First-principles data

gas-phase dissociative electron attachment e⁻ + PH2(OMe) → PH(OMe)⁻ + H
functional: ωB97M-V//ωB97X-D3(BJ)
remark: not checked against measurements
minimum energy thermochemically required for the reaction at 0 K: 2.48 eV

the gas-phase dissociative electron attachment e⁻ + Nb(O)H → NbO⁻ + H
functional: B2GP-PLYP-D3(BJ)//ωB97X-D3(BJ)
remark: not checked against measurements; spin-contaminated
minimum energy thermochemically required for the reaction at 0 K: 1.63 eV

gas-phase dissociative ionization e⁻ + SiBr(OMe)3 → SiBr(OMe)2⁺ + OCH3 + 2 e⁻
functional: r2SCAN-D4//ωB97X-D3(BJ)
remark: not checked against measurements
minimum energy thermochemically required for the reaction at 0 K: 11.58 eV

the gas-phase dissociative electron attachment e⁻ + AlCl2 → AlCl + Cl⁻
functional: B2GP-PLYP-D3(BJ)//ωB97X-D3(BJ)
remark: not checked against measurements
minimum energy thermochemically required for the reaction at 0 K: -0.52 eV

the gas-phase dissociative ionization e⁻ + Pt(allyl)2 → Pt(allyl) + allyl⁺ + 2 e⁻
functional: r2SCAN-D4//ωB97X-D3(BJ)
remark: not checked against measurements
minimum energy thermochemically required for the reaction at 0 K: 12.17 eV

reaction IrHF<sub>2</sub>(g) + e⁻ → IrF<sub>2</sub>⁺(g) + H⁻(g) + e⁻
functional: PBE0-D3(BJ)//ωB97X-D3(BJ)
remark: not checked against measurements
minimum energy thermochemically required for the reaction at 0 K: 12.59 eV

the gas-phase dissociative ionization e⁻ + TaCl2(OMe) → TaCl2 + OCH3⁺ (rearranged) + 2 e⁻
functional: CCSD(T)//ωB97X-D3(BJ)
remark: not checked against measurements; a ground state's spin is unsure
minimum energy thermochemically required for the reaction at 0 K: 12.27 eV

gas-phase dissociative electron attachment e⁻ + BH3(PMe3) → BH2(PMe3) + H⁻
functional: r2SCAN-D4//ωB97X-D3(BJ)
remark: not checked against measurements
minimum energy thermochemically required for the reaction at 0 K: 3.07 eV

FeO⁺ + OH⁻ channel in the electron-impact ion-pair dissociation of gas-phase FeO(OH)
functional: PBE0-D3(BJ)//ωB97X-D3(BJ)
remark: not checked against measurements; a ground state's spin is unsure
minimum energy thermochemically required for the reaction at 0 K: 10.80 eV

reaction CF<sub>3</sub>NO(g) + e⁻ → CF<sub>3</sub>N(g) + O⁻(g), parent molecule: trifluoronitrosomethane
functional: PBE0-D3(BJ)//ωB97X-D3(BJ)
remark: not checked against measurements
minimum energy thermochemically required for the reaction at 0 K: 3.49 eV

the gas-phase ion-pair formation e⁻ + SnCl(OEt) → Sn(OEt)⁺ + Cl⁻ + e⁻
functional: CCSD(T)//ωB97X-D3(BJ)
remark: not checked against measurements
minimum energy thermochemically required for the reaction at 0 K: 6.99 eV

gas-phase ion-pair formation e⁻ + Zn(OMe) → Zn⁺ + OCH3⁻ + e⁻
functional: r2SCAN-D4//ωB97X-D3(BJ)
remark: not checked against measurements
minimum energy thermochemically required for the reaction at 0 K: 9.26 eV